Calculations on MnFe3Ni12 in P4/mmm (+1% uniaxial strain along [110]) with TM yield a net magnetic moment of 1.25 μB per atom. Calculations on Ag₂CoGeSe₄ in No. 31 (spin spiral with a rotation angle of 90°) with rev-vdW-DF2 yield a net magnetic moment of 0.00 μB per atom. Calculations on RhCo3 in Imm2 with r2SCAN yield a net magnetic moment of 1.58 μB per atom. Calculations on Fe₂Ga₂O₅ in No. 164 (ferromagnetic order) with r²SCAN-L yield a net magnetic moment of 0.91 μB per atom. With r2SCAN, we obtain for BaEuAg2Cu2Ge4 in C222 (+2% uniaxial strain along [001], other dimensions held) a net magnetic moment of 0.68 μB per atom. With HSE12s, we obtain for Mn₃Sn in No. 194 a net magnetic moment of 2.87 μB per atom. Calculations on TaFeTe₂ in No. 156 (moments aligned in the same direction) with rVV10 yield a net magnetic moment of 0.22 μB per atom. With PBEsol, we obtain for Pd₃Ni₅ in No. 123 a net magnetic moment of 0.55 μB per atom.